| Compound | Space group | Functional | Remark | Result |
|---|---|---|---|---|
| rubidium hydroxide | Cmcm | PBE | doubtful | hole mass (harmonic mean over directions) 2.103 m_e |
| Ni6GeSi | P4/mmm | PW91 | doubtful | density of states within about 0.2 eV of the Fermi level 0.481 states/eV per atom |